Simulation summary

PBEsol run on rutile TiO2 with 1 Ti replaced by Mg and 1 oxygen vacancy in a supercell of 8 formula units, lowest-energy arrangement considered, (101) film with in-plane lattice parameters fixed to those of RuO2, SG P1, axes as in ideal rutile (remark: not checked against measurements; for one orientation of the dopants; the cell is polar, so this may be a frozen ferroelectric's response; undoped rutile TiO2 comes out much too soft; includes local shifts around the defects) finished: ionic contribution to the polarization based on formal charges = 15.4 μC/cm2
ωB97M-V/SMD//B3LYP-D4 run on TS1 for Si–Ge bond cleavage in Si(GeH3)(OH)2-GeH3 (SiGe cluster model) by aqueous HF2⁻, 3 further explicit waters, etchant at 1 mol/L, associative path; at this point: Si-F forms finished: Wiberg bond index of the Si–Ge bond to the leaving group = 0.92, central Si atomic charge (IAO) = 1.14 e, IAO-derived partial atomic charge on the Ge being displaced = 0.17 e, Wiberg bond order of the Si–F bond being formed = 0.14
HISS run on near-interfacial V_O in an amorphous Al2O3/InGa3Zn2O8 bilayer, both layers amorphous, 0.3 angstroms inside the InGa3Zn2O8 (amorphous) from interface 1 (remark: one site in one model; the glass itself may hold the carrier; includes a wider rearrangement of the stack; a lower structure may be missing; the same calculation in HSE06 missed its lab check) finished: thermodynamic transition level ε(+2/0) relative to the valence band maximum of amorphous InGa3Zn2O8 = 3.56 eV
r²SCAN+rVV10 run on Si(111) with one H on each top Si atom, etch step (*Si)GeHF2 → *SiH + GeF2(g) (GeF2 leaving), simulation cell with a 1.15 nm² cross-section parallel to the surface (remark: this method missed its lab check on barriers) finished: Ea = 1.87 eV, energy barrier of the back reaction from the adsorbed products = 1.44 eV
LAK on r²SCAN geometries run on a-InGaZnO4, Zn atom (bonded to 5 O; 2.63 Å from the defect) at interstitial H (charge +1; as a hydroxyl; nearest metals Zn at 2.5 Å, Ga at 2.5 Å, In at 2.6 Å, Zn at 2.6 Å and In at 2.9 Å) (remark: such values missed their lab check; a learned potential made the glass; includes a lasting rearrangement of the glass) finished: C_Q(⁶⁷Zn) = 31.4 MHz
PBE0-D3(BJ)//ωB97X-D3(BJ) run on the gas-phase addition MoO2I2 + SiH4 → Mo(SiH3O)(OH)I2 (remark: not checked against measurements) finished: activation enthalpy ΔH‡ at 298 K for the singlet pathway from isolated reactants = 156.1 kJ mol⁻¹
PW6B95-D3(BJ)//ωB97X-D3(BJ) run on the gas-phase ligand exchange WOCl4 + Si2H6 → WH(O)Cl3 + SiH3SiH2Cl (remark: not checked against measurements) finished: 298 K reaction enthalpy = -5.1 kJ mol⁻¹
r²SCAN+rVV10 run on a free-standing (11-20) film of 8 cation layers cut from wurtzite (P63mc) ZnO, bare (remark: not checked against measurements; the k-mesh can miss a band edge) finished: ionisation potential averaged over the two faces = 6.26 eV, mean electron affinity of the two faces = 4.74 eV, calculated band gap Eg (counting any surface states) = 1.53 eV